Simulation summary

SiMe2(NMe2)2 adsorbed on hydroxylated anatase TiO2(001), with 4.7 terminal OH per nm², coverage 0.78 per nm², reacted: SiC6H19N2 (with H from the surface, unbound) / r2SCAN+rVV10 (remark: not checked against measurements; the real surface's reconstruction is left out; other products may be lower) / ΔE_ads, reactive, from the gas phase (exothermic < 0) -1.42 eV
CF2 adsorbed on Si(100)-(2×1), with one OH and one H on each dimer, and every OH on the same side of the row, coverage 0.85 per nm², reacted: CHF2 (with H from the surface, on O) / r2SCAN+rVV10 (remark: not checked against measurements; other products may be lower) / ΔE_ads, reactive, from the gas phase (exothermic < 0) -2.85 eV
EtSH adsorbed on hydroxylated bixbyite In2O3(111), with 3.4 bridging OH per nm², coverage 0.56 per nm², reacted: split into C2H5S (on In) and H (on O), 1 S-H bond opened / ωB97M-V//r2SCAN+rVV10 (remark: not checked against measurements; other products may be lower) / ΔE_ads, reactive, from the gas phase (exothermic < 0) -1.45 eV
CO2 on amorphous SiO2 with 4.1 OH/nm², coverage 0.69 per nm², reacted: its C on 1 O, 1 of its O on 1 Si, inserted into a surface bond, and in the surface 1 Si-O bond opened / rev-vdW-DF2//r2SCAN+rVV10 (remark: the same calculation in r2SCAN+rVV10 missed its lab check; one small patch, and a learned potential made the glass; the surface is metastable, as it has a lower form; other products may be lower) / ΔE_ads, reactive, from the gas phase (exothermic < 0) -0.33 eV
TiCl4 on pristine hexagonal wurtzite ZnO(10-10), coverage 0.75 per nm², reacted: split into TiCl3 (on O and Zn) and Cl (on Zn), 1 Ti-Cl bond opened / r2SCAN+rVV10 (remark: not checked against measurements; other products may be lower) / ΔE_ads, reactive, from the gas phase (exothermic < 0) -3.44 eV
HfCp2Me2 adsorbed on bare RuO2(110), coverage 0.85 per nm², reacted: split into HfC10H10 (on O and Ru) and C2H6 (unbound), 3 Hf-C bonds opened and 1 C-C bond formed / vdW-DF2 (remark: the same calculation in r2SCAN+rVV10 missed its lab check; other products may be lower) / ΔE_ads, reactive, from the gas phase (exothermic < 0) -5.02 eV
HfCl4 adsorbed on bare amorphous Al2O3, coverage 0.90 per nm², reacted: split into HfCl3 (on Al and O) and Cl (on Al), 1 Hf-Cl bond opened / rev-vdW-DF2//r2SCAN+rVV10 (remark: not checked against measurements; one small patch, and a learned potential made the glass; other products may be lower) / ΔE_ads, reactive, from the gas phase (exothermic < 0) -2.87 eV
Ti(NMe2)4 adsorbed on bare amorphous InGaZnO4, coverage 0.86 per nm², reacted: split into TiC6H18N3 (on O and Zn) and C2H6N (on Ga), 1 Ti-N bond opened / rev-vdW-DF2//r2SCAN+rVV10 (remark: not checked against measurements; one small patch, and a learned potential made the glass; other products may be lower) / ΔE_ads, reactive, from the gas phase (exothermic < 0) -3.24 eV
adsorbed H2S on the distorted bare c-TaN(100) surface, coverage 0.65 per nm², reacted: split into SH (on Ta) and H (on Ta), 1 S-H bond opened / vdW-DF2 (remark: the same calculation in r2SCAN+rVV10 missed its lab check; the thin slab distorts; the surface is metastable, as it has a lower form; other products may be lower) / ΔE_ads, reactive, from the gas phase (exothermic < 0) -2.25 eV
AlMe2Cl adsorbed on bare Co(0001), coverage 1.19 per nm², reacted: split into AlCH3 (on Co), CH3 (on Co) and Cl (on Co), 1 Al-C and 1 Al-Cl bonds opened / r2SCAN+rVV10 (remark: this method missed its lab check; counts from the monomer, though the vapour can be largely dimers; other products may be lower) / ΔE_ads, reactive, from the gas phase (exothermic < 0) -2.29 eV
CF2 adsorbed on hydroxylated m-ZrO2(-111), 4.5 bridging OH nm⁻², coverage 0.75 per nm², reacted: split into CHOF (with OH from the surface, on Zr) and F (on Zr), 1 C-F bond opened / r2SCAN+rVV10 (remark: not checked against measurements; other products may be lower) / ΔE_ads, reactive, from the gas phase (exothermic < 0) -1.97 eV
SiMe2Cl2 adsorbed on bare Ge(100), with buckled dimers (p(2×2)), coverage 0.78 per nm², reacted: split into SiC2H6Cl (on Ge) and Cl (on Ge), 1 Si-Cl bond opened / HSE06-D3//r2SCAN+rVV10 (remark: the same calculation in r2SCAN+rVV10 missed its lab check; other products may be lower) / ΔE_ads, reactive, from the gas phase (exothermic < 0) -1.82 eV
F/GaN(0001) (top Ga atoms 3/4 NH2, 1/4 NH3), coverage 0.95 per nm², reacted: HF (with H from the surface, unbound) / RPBE-D3//r2SCAN+rVV10 (remark: not checked against measurements; the slab has an unscreened polarization field; other products may be lower) / ΔE_ads, reactive, from the gas phase (exothermic < 0) -2.08 eV
SiH4 on a (2×1)-O overlayer at threefold hollows on W(110), θ_O = 1/2 ML, coverage 0.88 per nm², reacted: split into SiH3 (on W) and H (on W), 1 Si-H bond opened / r2SCAN+rVV10 (remark: not checked against measurements; other products may be lower) / ΔE_ads, reactive, from the gas phase (exothermic < 0) -1.55 eV
TiCl4 adsorbed on bare rutile-phase SnO2(110), coverage 0.78 per nm², reacted: split into TiCl3 (on O and Sn) and Cl (on Sn), 1 Ti-Cl bond opened / ωB97M-V//r2SCAN+rVV10 (remark: not checked against measurements; depends on the slab's thickness; other products may be lower) / ΔE_ads, reactive, from the gas phase (exothermic < 0) -3.98 eV
InMe3 adsorbed on TiN(111), with a full layer of O in the places of the next N, coverage 1.08 per nm², reacted: split into InC2H6 (on O) and CH3 (on Ti), 1 In-C bond opened / rev-vdW-DF2 (remark: not checked against measurements; an idealized termination; other products may be lower) / ΔE_ads, reactive, from the gas phase (exothermic < 0) -1.19 eV
SiH2Cl2 on unpassivated, bare Rh(111), coverage 1.01 per nm², reacted: split into SiCl2 (on Rh) and 2 × H (on Rh), 2 Si-H bonds opened / rev-vdW-DF2 (remark: the same calculation in r2SCAN+rVV10 missed its lab check) / ΔE_ads, reactive, from the gas phase (exothermic < 0) -3.10 eV
HCl adsorbed on bare InP(110), coverage 0.68 per nm², reacted: split into Cl (on In) and H (on P), 1 Cl-H bond opened / r2SCAN+rVV10 (remark: this method missed its lab check; other products may be lower) / ΔE_ads, reactive, from the gas phase (exothermic < 0) -1.39 eV
HCl adsorbed on Ru(0001), with a quarter layer of O in hcp hollows (2×2), coverage 0.99 per nm², reacted: split into Cl (on Ru) and H (on Ru), 1 Cl-H bond opened / RPBE (remark: not checked against measurements; other products may be lower) / ΔE_ads, reactive, from the gas phase (exothermic < 0) -0.87 eV
HF adsorbed on a clean 4H-SiC (11-20) slab, coverage 0.93 per nm², reacted: split into F (on Si) and H (on C), 1 F-H bond opened / RPBE-D3//r2SCAN+rVV10 (remark: the same calculation in r2SCAN+rVV10 missed its lab check) / ΔE_ads, reactive, from the gas phase (exothermic < 0) -3.48 eV
SiH2 adsorbate on a clean NiSi(010) substrate, space group Pnma (No. 62, standard setting), b shortest, coverage 0.89 per nm², reacted: split into SiH (on Ni and Si) and H (on Ni), 1 Si-H bond opened / RPBE (remark: not checked against measurements; the thin slab distorts; the surface is metastable, as it has a lower form; other products may be lower) / ΔE_ads, reactive, from the gas phase (exothermic < 0) -3.48 eV
ZnCl2 adsorbed on bare Cu(111), coverage 1.14 per nm², reacted: split into ZnCl (on Cu) and Cl (on Cu), 1 Zn-Cl bond opened / rev-vdW-DF2 (remark: the same calculation in r2SCAN+rVV10 missed its lab check; other products may be lower) / ΔE_ads, reactive, from the gas phase (exothermic < 0) -1.56 eV
bare m-HfO2(-111) with adsorbed HCl, coverage 0.76 per nm², reacted: split into Cl (on Hf) and H (on O), 1 Cl-H bond opened / ωB97M-V//r2SCAN+rVV10 (remark: not checked against measurements) / ΔE_ads, reactive, from the gas phase (exothermic < 0) -2.29 eV
HBr adsorbed on bare Pt(111), coverage 0.94 per nm², reacted: split into Br (on Pt) and H (on Pt), 1 Br-H bond opened / RPBE (remark: the same calculation in r2SCAN+rVV10 missed its lab check) / ΔE_ads, reactive, from the gas phase (exothermic < 0) -0.90 eV
NO on unpassivated, bare Ta(110), coverage 0.81 per nm², reacted: split into N (on Ta) and O (on Ta), 1 N-O bond opened / vdW-DF2 (remark: the same calculation in r2SCAN+rVV10 missed its lab check; other products may be lower) / ΔE_ads, reactive, from the gas phase (exothermic < 0) -8.69 eV
HF on AlN(0001) terminated by a 3:1 mix of NH2 and NH3 on the top Al atoms, coverage 1.00 per nm², reacted: split into F (on Al) and H (on N), 1 F-H bond opened / rev-vdW-DF2//r2SCAN+rVV10 (remark: not checked against measurements; the slab has an unscreened polarization field; other products may be lower) / ΔE_ads, reactive, from the gas phase (exothermic < 0) -1.58 eV
SiCl4 adsorbed on bare β-Si3N4(0001), coverage 0.67 per nm², reacted: split into SiCl3 (on N and Si) and Cl (on Si), 1 Si-Cl bond opened / r2SCAN+rVV10 (remark: not checked against measurements; the surface is metastable, as it has a lower form; other products may be lower) / ΔE_ads, reactive, from the gas phase (exothermic < 0) -3.32 eV
SiH2(NEt2)2 adsorbed on Mo(110), with half a layer of O in threefold hollows (2×1), coverage 0.55 per nm², reacted: split into SiC8H21N2 (on O) and H (on Mo), 1 Si-H bond opened / rev-vdW-DF2 (remark: not checked against measurements; other products may be lower) / ΔE_ads, reactive, from the gas phase (exothermic < 0) -2.11 eV
clean beta-phase Ga2O3(010) substrate after B2H6 adsorption, coverage 0.73 per nm², reacted: split into B2H5 (on O) and H (on Ga), 1 B-H bond opened / rev-vdW-DF2//r2SCAN+rVV10 (remark: not checked against measurements; the surface is metastable, as it has a lower form; other products may be lower) / ΔE_ads, reactive, from the gas phase (exothermic < 0) -2.55 eV
InMe3 adsorbed on Si0.5Ge0.5(100), with OH on each dimer's Si and H on its Ge, on alternate sides of the row, coverage 0.82 per nm², reacted: split into InC2H6 (on Ge and O) and CH3 (on Si), 1 In-C bond opened / rev-vdW-DF2//r2SCAN+rVV10 (remark: not checked against measurements; one random arrangement of the alloy; other products may be lower) / ΔE_ads, reactive, from the gas phase (exothermic < 0) -1.25 eV
trimethyl(pyrrolidino)silane adsorbed on bare monoclinic WO3(001), coverage 0.92 per nm², reacted: its Si on 1 O, rearranged, and in the adsorbate 1 Si-C bond opened and 1 C-N bond formed / rev-vdW-DF2//r2SCAN+rVV10 (remark: not checked against measurements; electrons probably enter the slab's conduction band, so it's sensitive to the cell and method; other products may be lower) / ΔE_ads, reactive, from the gas phase (exothermic < 0) -2.34 eV
hexafluorobutadiene adsorbed on bare RuAl(110), coverage 1.00 per nm², reacted: split into 3 × F (on Al and Ru) and C4F3 (on Al and Ru), 3 C-F bonds opened / vdW-DF2 (remark: the same calculation in r2SCAN+rVV10 missed its lab check; the product may have another structure in this method; other products may be lower) / ΔE_ads, reactive, from the gas phase (exothermic < 0) -5.89 eV